Simulation summary

At the LAK on r2SCAN geometries level, an In atom (bonded to 5 O; 3.17 Å from the defect) at an O vacancy holding one H (charge -1; as H on metal; the missing O was bonded to 1 In, 1 Ga and 1 Zn; nearest metals Zn at 2.0 Å, In at 2.1 Å, Ga at 2.2 Å, Ga at 2.6 Å and Ga at 2.9 Å) in InGaZnO4 (amorphous) (remark: such values missed their lab check, which had only other elements; a learned potential made the glass; it may ionize in a larger cell; metals trap two of the electrons, and in HSE06 such forms are almost never as stable as charge +1) shows a C_Q(¹¹⁵In) of 260 MHz.